{"formula": "scandium zirconium nitride ScZr3N", "sg": "Pm-3m", "case": "neutral v_Sc defect, supercell size: 35 atoms", "xc": "DFT (PBEsol)", "electronic density of states near the Fermi level (within about 0.4 eV) [states/eV per atom]": 0.873}
{"formula": "yttrium aluminum silicide YAlSi2", "sg": "P-3m1", "case": "neutral v_Y defect, supercell size: 32 atoms", "xc": "DFT (PBEsol)", "remark": "doubtful", "electronic density of states near the Fermi level (within about 0.4 eV) [states/eV per atom]": 0.264}
{"formula": "calcium copper aluminum germanide Ca2Cu3AlGe4", "sg": "P-4m2", "case": "neutral v_Ca defect, supercell size: 30 atoms", "xc": "hybrid DFT (HSE06)", "electronic density of states near the Fermi level (within about 0.4 eV) [states/eV per atom]": 0.252}
{"formula": "Ti4C3Ge", "sg": "P63/mmc", "case": "In substituting for Ge, 16.7% In", "xc": "hybrid DFT (HSE06)", "electronic density of states near the Fermi level (within about 0.4 eV) [states/eV per atom]": 0.225}
{"formula": "MgInAl intermetallic", "sg": "I4mm", "case": "neutral In_Mg defect, supercell size: 27 atoms", "xc": "MN15-L", "electronic density of states near the Fermi level (within about 0.4 eV) [states/eV per atom]": 0.440}
{"formula": "L21 Co2FeAl", "case": "Li_Co defect, substitution level 1/16", "xc": "DFT (r2SCAN)", "electronic density of states near the Fermi level (within about 0.4 eV) [states/eV per atom]": 0.371, "spin polarization ratio near the Fermi energy [%]": -5.12, "net μ_spin per cell [μ_B]": 38.77, "highest spin magnetic moment among all atomic sites [μ_B]": 2.886}
{"formula": "U2O2Cl5", "sg": "Cmmm", "xc": "rMS-RPBEl", "remark": "doubtful", "electronic density of states near the Fermi level (within about 0.4 eV) [states/eV per atom]": 1.226, "spin polarization ratio near the Fermi energy [%]": 99.41}
{"formula": "scandium hafnium platinum silicide ScHfPt4Si2", "sg": "Amm2", "xc": "r2SCAN+SOC", "electronic density of states near the Fermi level (within about 0.4 eV) [states/eV per atom]": 0.303}
{"formula": "HfCoNi4", "sg": "F-43m", "xc": "DFT (r2SCAN)", "electronic density of states near the Fermi level (within about 0.4 eV) [states/eV per atom]": 0.804, "spin polarization ratio near the Fermi energy [%]": -39.61, "highest spin magnetic moment among all atomic sites [μ_B]": 1.769}
{"formula": "Au12CuIn3 intermetallic", "sg": "P4/mmm", "case": "Pb_In defect (site 1 of 2), substitution level 1/6", "xc": "hybrid DFT (HSE06)", "electronic density of states near the Fermi level (within about 0.4 eV) [states/eV per atom]": 0.274}
{"formula": "hcp Fe", "sg": "P63/mmc", "case": "Co substituting for Fe, 1 in 36", "xc": "DFT (PBEsol)", "remark": "doubtful: it relaxed to a cell whose proportions differ from the given one's by over 8%", "electronic density of states near the Fermi level (within about 0.4 eV) [states/eV per atom]": 1.250, "spin polarization ratio near the Fermi energy [%]": 0.50, "net μ_spin per cell [μ_B]": 0.609, "highest spin magnetic moment among all atomic sites [μ_B]": 0.714}
{"formula": "Ba2Ir2BSn2", "sg": "C2/m", "case": "Sb substituting for Sn, 1 in 8", "xc": "r2SCAN+rVV10", "electronic density of states near the Fermi level (within about 0.4 eV) [states/eV per atom]": 0.394}
{"formula": "copper bismuth sulfide Cu3BiS4", "sg": "I-42m", "xc": "hybrid DFT (HSE06)", "electronic density of states near the Fermi level (within about 0.4 eV) [states/eV per atom]": 0.232}
{"formula": "Y4Cu2ZnGa intermetallic", "sg": "R-3m", "xc": "hybrid DFT (HSE06)", "electronic density of states near the Fermi level (within about 0.4 eV) [states/eV per atom]": 0.556}
{"formula": "HfOsP", "sg": "P31m", "case": "neutral Os vacancy, 27-atom cell", "xc": "hybrid DFT (HSE06)", "electronic density of states near the Fermi level (within about 0.4 eV) [states/eV per atom]": 0.277}
{"formula": "Ta3NbTi2C6", "sg": "P3m1", "case": "Sc substituting for Ti (site 1 of 2), 1 in 8", "xc": "DFT (PBEsol)", "electronic density of states near the Fermi level (within about 0.4 eV) [states/eV per atom]": 0.310}